{"compound": "triclinic W₃O₆(BO₃)₂", "space_group": "P1", "method": "at 0 K, PBEsol", "largest clamped Pockels coefficient r [pm/V]": 116.00, "largest clamped n³r [pm/V]": 1350.5, "largest clamped n³r over the permittivity along the field [pm/V]": 28.85}